We ran PET-MAD-S 1.6 (machine-learned potential) on SnGe3 (R3m) (+2% biaxial strain in the (11-20) plane) and found that its energy relative to the unstrained cell is 6.923 meV/atom and its mean in-plane stress, positive in tension is 2.067 GPa.

We ran PBE on orthorhombic LaScAl<sub>2</sub>O<sub>6</sub> (Imm2, #44) and found that its lowest optical phonon at the zone centre (negative if imaginary) is -114.1 cm⁻¹, its mean electronic relative permittivity is 4.582 and its long-wavelength refractive index (mean over directions) is 2.141.

When TaNbO5 (Pm) (+1.5% biaxial strain in the (001) plane) is calculated with PBEsol, the volume is 14.1 Å³/atom.

We ran PBEsol on cubic ReFe<sub>2</sub>Si (Fm-3m, #225) and found that its magnetic moment is 0.65 μB/atom.

When rhombohedral ordered Hf<sub>0.4</sub>Zr<sub>0.6</sub>O<sub>2</sub> (R-3m, #166) (-2% uniaxial strain along [0001]) is calculated with PBE, the lattice constant a is 3.634 Å, the lattice constant c is 43.28 Å, the density is 7.956 g/cm³, the mean distance to the nearest neighbour is 2.176 Å, the shortest distance from Hf to its first shell of neighbours is 2.157 Å and the longest distance from Hf to its first shell of neighbours is 2.210 Å.

When orthorhombic AgLiTa<sub>2</sub>O<sub>6</sub> (Cmmm, #65) is calculated with GLLB-SC, the calculated smallest direct gap is 4.019 eV.

We ran RPBE on trigonal Sn<sub>2</sub>HfS<sub>6</sub> (P-3m1, #164) and found that its electron effective mass is 0.54 m_e.

As measured, unstrained SiO2 (hexagonal, P3121) has a band gap of 8.9 eV (direct). When SiO2 (P6222) (+1.5% biaxial strain in the (0001) plane, other dimensions held) is calculated with PBEsol, the calculated band gap is 5.42 eV.